DFT results

HISS run on EuZn2Sn2 in P4/nmm finished: calculated band gap = 0.0 eV